Formula; Symmetry; System; Method; Remark; Result
LuNi4B (lutetium nickel boride); P6/mmm; r2SCAN-relaxed structure; LAK; -; "ρλ along the a axis at constant λ 22.3 ×10⁻¹⁶ Ω m²; resistivity–mean free path product for transport along c, constant-λ approximation 8.92 ×10⁻¹⁶ Ω m²; ρ·λ (constant-MFP model, with ρ taken as 3/Tr σ) 14.9 ×10⁻¹⁶ Ω m²"
half-Heusler PtMgSb; -; -; DFT-r2SCAN; not checked against measurements; ρ₀λ figure of merit in the constant-mean-free-path approximation 11.5 ×10⁻¹⁶ Ω m²
CaIn2; P63/mmc; r2SCAN structure; DFT-r2SCAN; -; "ρλ along the a axis at constant λ 61.4 ×10⁻¹⁶ Ω m²; resistivity–mean free path product for transport along c, constant-λ approximation 133 ×10⁻¹⁶ Ω m²; ρ·λ (constant-MFP model, with ρ taken as 3/Tr σ) 74.8 ×10⁻¹⁶ Ω m²"
BaMg2Si2 (barium magnesium silicide); I4/mmm; r2SCAN-relaxed structure; DFT-HSE06; -; "ρλ along the a axis at constant λ 66.3 ×10⁻¹⁶ Ω m²; resistivity–mean free path product for transport along c, constant-λ approximation 94.1 ×10⁻¹⁶ Ω m²; ρ·λ (constant-MFP model, with ρ taken as 3/Tr σ) 73.5 ×10⁻¹⁶ Ω m²"
tetragonal YC2; -; r2SCAN-relaxed structure; DFT-HSE06; -; "ρλ along the a axis at constant λ 12.7 ×10⁻¹⁶ Ω m²; resistivity–mean free path product for transport along c, constant-λ approximation 8.16 ×10⁻¹⁶ Ω m²; ρ·λ (constant-MFP model, with ρ taken as 3/Tr σ) 10.7 ×10⁻¹⁶ Ω m²"
L12 Rh3Nb; -; -; DFT-r2SCAN; not checked against measurements; ρ₀λ figure of merit in the constant-mean-free-path approximation 9.44 ×10⁻¹⁶ Ω m²
PbTi2C MAX phase; -; -; RPBE; not checked against measurements; "ρλ along the a axis at constant λ 9.70 ×10⁻¹⁶ Ω m²; resistivity–mean free path product for transport along c, constant-λ approximation 40.2 ×10⁻¹⁶ Ω m²; directionally averaged resistivity–mean free path product, constant-λ approximation 13.0 ×10⁻¹⁶ Ω m²"
NiAs-type RhTe; -; -; DFT-PBEsol; not checked against measurements; "ρλ along the a axis at constant λ 11.2 ×10⁻¹⁶ Ω m²; resistivity–mean free path product for transport along c, constant-λ approximation 7.77 ×10⁻¹⁶ Ω m²; directionally averaged resistivity–mean free path product, constant-λ approximation 9.77 ×10⁻¹⁶ Ω m²"
YZn12; I4/mmm; r2SCAN structure; LAK; -; "ρλ along the a axis at constant λ 20.6 ×10⁻¹⁶ Ω m²; resistivity–mean free path product for transport along c, constant-λ approximation 11.0 ×10⁻¹⁶ Ω m²; ρ·λ (constant-MFP model, with ρ taken as 3/Tr σ) 15.9 ×10⁻¹⁶ Ω m²"
rhodplumsite (Pb2Rh3S2); -; r2SCAN-relaxed structure; LAK; -; "ρλ along the a axis at constant λ 21.9 ×10⁻¹⁶ Ω m²; resistivity–mean free path product for transport along c, constant-λ approximation 29.3 ×10⁻¹⁶ Ω m²; ρ·λ (constant-MFP model, with ρ taken as 3/Tr σ) 23.9 ×10⁻¹⁶ Ω m²"
Ca-Cd-Pb compound CaCdPb; P-62m; r2SCAN-relaxed structure; LAK; -; "ρλ along the a axis at constant λ 68.3 ×10⁻¹⁶ Ω m²; resistivity–mean free path product for transport along c, constant-λ approximation 87.2 ×10⁻¹⁶ Ω m²; ρ·λ (constant-MFP model, with ρ taken as 3/Tr σ) 73.6 ×10⁻¹⁶ Ω m²"
Al2Ti5C3 MAX phase; -; r2SCAN-relaxed structure; DFT-HSE06; -; "ρλ along the a axis at constant λ 13.9 ×10⁻¹⁶ Ω m²; resistivity–mean free path product for transport along c, constant-λ approximation 81.3 ×10⁻¹⁶ Ω m²; ρ·λ (constant-MFP model, with ρ taken as 3/Tr σ) 19.2 ×10⁻¹⁶ Ω m²"
Ta2Si (tantalum silicide); I4/mcm; -; DFT-PBEsol; not checked against measurements; "ρλ along the a axis at constant λ 18.9 ×10⁻¹⁶ Ω m²; resistivity–mean free path product for transport along c, constant-λ approximation 14.5 ×10⁻¹⁶ Ω m²; directionally averaged resistivity–mean free path product, constant-λ approximation 17.2 ×10⁻¹⁶ Ω m²"
HfSn; P213; r2SCAN structure; DFT-PBEsol; the lattice has imaginary phonons at 295 K in one or more functionals; ρ₀λ figure of merit in the constant-mean-free-path approximation 15.6 ×10⁻¹⁶ Ω m²
La2NiGa10; I4/mmm; r2SCAN structure; r2SCAN + spin-orbit coupling; -; "ρλ along the a axis at constant λ 23.0 ×10⁻¹⁶ Ω m²; resistivity–mean free path product for transport along c, constant-λ approximation 64.4 ×10⁻¹⁶ Ω m²; ρ·λ (constant-MFP model, with ρ taken as 3/Tr σ) 29.2 ×10⁻¹⁶ Ω m²"
Ca-Ir compound Ca5Ir; Pnma; r²SCAN geometry, c < a < b setting; DFT-PBEsol; -; "ρλ along the a axis at constant λ 31.9 ×10⁻¹⁶ Ω m²; resistivity–mean free path product for transport along b, constant-λ approximation 32.0 ×10⁻¹⁶ Ω m²; resistivity–mean free path product for transport along c, constant-λ approximation 29.9 ×10⁻¹⁶ Ω m²; ρ·λ (constant-MFP model, with ρ taken as 3/Tr σ) 31.2 ×10⁻¹⁶ Ω m²"
β-MoGe2; I4/mmm; r2SCAN structure; DFT-HSE06; -; "ρλ along the a axis at constant λ 85.6 ×10⁻¹⁶ Ω m²; resistivity–mean free path product for transport along c, constant-λ approximation 79.9 ×10⁻¹⁶ Ω m²; ρ·λ (constant-MFP model, with ρ taken as 3/Tr σ) 83.6 ×10⁻¹⁶ Ω m²"
Nb-Be compound Nb3Be2; P4/mbm; r2SCAN-relaxed structure; LAK; -; "ρλ along the a axis at constant λ 10.8 ×10⁻¹⁶ Ω m²; resistivity–mean free path product for transport along c, constant-λ approximation 7.52 ×10⁻¹⁶ Ω m²; ρ·λ (constant-MFP model, with ρ taken as 3/Tr σ) 9.43 ×10⁻¹⁶ Ω m²"
La4B4Cl5; C2/m; relaxed using the r2SCAN functional, b the shortest axis and a the longest; LAK; -; ρ·λ (constant-MFP model, with ρ taken as 3/Tr σ) 99.4 ×10⁻¹⁶ Ω m²
Sr-Au compound SrAu2; Imma; structure optimized with r2SCAN, axes chosen so that c > b > a; LAK; -; "ρλ along the a axis at constant λ 17.1 ×10⁻¹⁶ Ω m²; resistivity–mean free path product for transport along b, constant-λ approximation 29.2 ×10⁻¹⁶ Ω m²; resistivity–mean free path product for transport along c, constant-λ approximation 18.8 ×10⁻¹⁶ Ω m²; ρ·λ (constant-MFP model, with ρ taken as 3/Tr σ) 20.5 ×10⁻¹⁶ Ω m²"
Mg-Cu-Sn compound MgCuSn; F-43m; r2SCAN-relaxed structure; DFT-HSE06; -; ρ₀λ figure of merit in the constant-mean-free-path approximation 10.7 ×10⁻¹⁶ Ω m²
Ir-Bi compound IrBi2; P2_1/c; structure optimized with r2SCAN, axes chosen so that c > a > b; r2SCAN + spin-orbit coupling; "without dispersion, so weakly bound layers or chains may lie too far apart; its Fermi surface is small, so slight doping could change this greatly"; ρ·λ (constant-MFP model, with ρ taken as 3/Tr σ) 896 ×10⁻¹⁶ Ω m²
Hf-Ir-Sn compound HfIrSn; P-62m; r2SCAN-relaxed structure; DFT-PBEsol; -; "ρλ along the a axis at constant λ 290 ×10⁻¹⁶ Ω m²; resistivity–mean free path product for transport along c, constant-λ approximation 13.5 ×10⁻¹⁶ Ω m²; ρ·λ (constant-MFP model, with ρ taken as 3/Tr σ) 36.9 ×10⁻¹⁶ Ω m²"
Lu2CoGa8; P4/mmm; r2SCAN structure; LAK; -; "ρλ along the a axis at constant λ 11.8 ×10⁻¹⁶ Ω m²; resistivity–mean free path product for transport along c, constant-λ approximation 29.4 ×10⁻¹⁶ Ω m²; ρ·λ (constant-MFP model, with ρ taken as 3/Tr σ) 14.7 ×10⁻¹⁶ Ω m²"
GaMo2C MAX phase; P6_3/mmc; r2SCAN-relaxed structure; r2SCAN + spin-orbit coupling; -; "ρλ along the a axis at constant λ 7.67 ×10⁻¹⁶ Ω m²; resistivity–mean free path product for transport along c, constant-λ approximation 17.9 ×10⁻¹⁶ Ω m²; ρ·λ (constant-MFP model, with ρ taken as 3/Tr σ) 9.48 ×10⁻¹⁶ Ω m²"
TiBe12; I4/mmm; r2SCAN structure; DFT-r2SCAN; -; "ρλ along the a axis at constant λ 16.7 ×10⁻¹⁶ Ω m²; resistivity–mean free path product for transport along c, constant-λ approximation 7.91 ×10⁻¹⁶ Ω m²; ρ·λ (constant-MFP model, with ρ taken as 3/Tr σ) 12.2 ×10⁻¹⁶ Ω m²"
HgTaS2; R-3m; r2SCAN structure; r2SCAN + spin-orbit coupling; "without dispersion, so weakly bound layers or chains may lie too far apart; the lattice has imaginary phonons at 295 K in one or more functionals"; "ρλ along the a axis at constant λ 14.0 ×10⁻¹⁶ Ω m²; resistivity–mean free path product for transport along c, constant-λ approximation 96.8 ×10⁻¹⁶ Ω m²; ρ·λ (constant-MFP model, with ρ taken as 3/Tr σ) 19.6 ×10⁻¹⁶ Ω m²"
La-Hg compound LaHg3; P6_3/mmc; r2SCAN-relaxed structure; r2SCAN + spin-orbit coupling; -; "ρλ along the a axis at constant λ 16.5 ×10⁻¹⁶ Ω m²; resistivity–mean free path product for transport along c, constant-λ approximation 16.5 ×10⁻¹⁶ Ω m²; ρ·λ (constant-MFP model, with ρ taken as 3/Tr σ) 16.5 ×10⁻¹⁶ Ω m²"
HfOsSi (hafnium osmium silicide); P-62m; r2SCAN-relaxed structure; DFT-PBEsol; -; "ρλ along the a axis at constant λ 33.0 ×10⁻¹⁶ Ω m²; resistivity–mean free path product for transport along c, constant-λ approximation 6.84 ×10⁻¹⁶ Ω m²; ρ·λ (constant-MFP model, with ρ taken as 3/Tr σ) 14.5 ×10⁻¹⁶ Ω m²"
BaNi2P2 (barium nickel phosphide); I4/mmm; r2SCAN-relaxed structure; DFT-HSE06; -; "ρλ along the a axis at constant λ 8.47 ×10⁻¹⁶ Ω m²; resistivity–mean free path product for transport along c, constant-λ approximation 28.6 ×10⁻¹⁶ Ω m²; ρ·λ (constant-MFP model, with ρ taken as 3/Tr σ) 11.1 ×10⁻¹⁶ Ω m²"
α-W; -; -; DFT-r2SCAN; not checked against measurements; ρ₀λ figure of merit in the constant-mean-free-path approximation 8.88 ×10⁻¹⁶ Ω m²
Heusler AlScPd2; -; -; TASK; "not checked against measurements; the lattice has imaginary phonons at 295 K in one or more functionals"; ρ₀λ figure of merit in the constant-mean-free-path approximation 9.61 ×10⁻¹⁶ Ω m²